DFT results

When an isolated Pt solute atom in TaRu₃ [Pm3̄m] is calculated with r2SCAN meta-GGA, the E_sol(Pt) is -1.17 eV, the solution energy of Pt at the solubility limit is -0.25 eV and the misfit volume of Pt is 1.1 Å3.
We ran r2SCAN meta-GGA on a dilute Pt solute in β-WB [Cmcm] and found that its E_sol(Pt) is 1.52 eV, its solution energy of Pt at the solubility limit is 1.87 eV and its misfit volume of Pt is 1.2 Å3.
We ran r2SCAN meta-GGA on an isolated Pt solute atom in Ti₂Si [I4/mcm] and found that its E_sol(Pt) is -1.36 eV, its solution energy of Pt at the solubility limit is 1.41 eV and its misfit volume of Pt is 5.4 Å3.
We ran r2SCAN meta-GGA on an isolated Pt solute atom in Hf₅ZrN₆ [C2/m] and found that its E_sol(Pt) is 2.40 eV, its solution energy of Pt at the solubility limit is 3.24 eV and its misfit volume of Pt is 5.6 Å3.
When an isolated Pt solute atom in Co₂₁Sn₂B₆ [Fm3̄m] is calculated with r2SCAN meta-GGA, the E_sol(Pt) is -0.36 eV, the solution energy of Pt at the solubility limit is 0.95 eV and the misfit volume of Pt is -1.5 Å3.
We ran r2SCAN meta-GGA on an isolated Pt solute atom in ZrSi2-type HfSi₂ and found that its E_sol(Pt) is -1.20 eV, its solution energy of Pt at the solubility limit is 0.58 eV and its misfit volume of Pt is 1.8 Å3.
We ran r2SCAN meta-GGA on a dilute Pt solute in V5SiC2 [I4/mcm] and found that its E_sol(Pt) is 0.14 eV, its solution energy of Pt at the solubility limit is 1.26 eV and its misfit volume of Pt is 5.6 Å3.
We ran r2SCAN meta-GGA on an isolated Pt solute atom in Ti₆CN [P3̄1c] and found that its E_sol(Pt) is -0.20 eV, its solution energy of Pt at the solubility limit is 2.58 eV and its misfit volume of Pt is 13.9 Å3.
We ran r2SCAN meta-GGA on an isolated Pt solute atom in Zr₆C₅ [C2/m] and found that its E_sol(Pt) is 1.42 eV, its solution energy of Pt at the solubility limit is 3.61 eV and its misfit volume of Pt is 16.4 Å3.
We ran r2SCAN meta-GGA on a dilute Pt solute in ScHf6N8 [Fm-3m] and found that its E_sol(Pt) is 1.26 eV, its solution energy of Pt at the solubility limit is 2.00 eV and its misfit volume of Pt is 8.0 Å3.
We ran r2SCAN meta-GGA on an isolated Pt solute atom in TiAl3-type NbGa₃ and found that its E_sol(Pt) is -1.30 eV, its solution energy of Pt at the solubility limit is 0.17 eV and its misfit volume of Pt is 1.4 Å3.
We ran r2SCAN meta-GGA on an isolated Pt solute atom in Fe₅Co₄Ge [C2/m] and found that its E_sol(Pt) is -0.48 eV, its solution energy of Pt at the solubility limit is 0.50 eV and its misfit volume of Pt is 7.1 Å3.